DFT results

Crystal; Space group; System; Theory; Remark; Result
AgIn₃P₂Se₂; P-4m2; N-on-Se substitution; r2SCAN+rVV10 with HSE06 band edges; -; "unpaired electron count at charge 0 1; unpaired electron count at charge -1 0.00"
AgBiSCl2; Cmcm; S vacancy; r2SCAN with HSE06 band edges; further charges may be stable; "unpaired electron count at charge +2 0.00; unpaired electron count at charge +1 1"